Computed values

crystal; space group; system; method; surface energy [J/m²]
Li4Sn3S8; R-3m; (10-14) surface; r2SCAN meta-GGA; 0.33